DFT (r2SCAN) gives KPd4Se2 (Cmmm) a shear modulus of 18 GPa and a Young's modulus of 47 GPa. DFT (r2SCAN) gives LiBeAs (P4/nmm) a shear modulus of 38 GPa and a Young's modulus of 92 GPa.